Calculated properties

[DFT-LDA] MnTi9Ge7 (space group P-31m), widely separated impurity pair: density of states within about 0.4 eV of the Fermi energy = 0.737 states/eV per atom, spin polarization P close to the Fermi level = 1.99 %, M_tot per cell = 2.139 μ_B, highest spin magnetic moment among all atomic sites = 1.360 μ_B
[DFT (r2SCAN)] IrMn5 (space group P-62m), (10-10)-oriented surface, slab thickness = 7.6 Å: density of states within about 0.2 eV of the Fermi energy = 1.196 states/eV per atom